- surface Al vacancy on C2/m CuAl(100) with Al/Cu termination, ideal cut, lowest-energy termination, cell with β = 125°: GGA-PBEsol (remark: the same calculation in r2SCAN missed its lab check on pure metals' adatoms; its lowest form is Al vacancy plus Cu vacancy plus Cu adatom; this ideal face wouldn't be stable in equilibrium) migration energy perpendicular to [0-10] referenced to the lowest metastable state on the path 1.51 eV, E_saddle (⊥ [0-10], relative to the unreconstructed defect) 1.50 eV